compound & space group & case & functional & magnitude of the largest atomic orbital magnetic moment [μB] \\
\hline
NaAu3ZrTe4 & P-43m & Zr(Na)⁰, 36-atom simulation cell & HSE06+SOC & 0.100 \\
rutile tin(IV) oxide & P42/mnm & Li(Sn), 1/8 substitution & PBEsol+SOC & 0.005 \\
NaCl-type stannous selenide & - & Ir(Sn), 1/16 substitution & PBEsol+SOC & 0.130 \\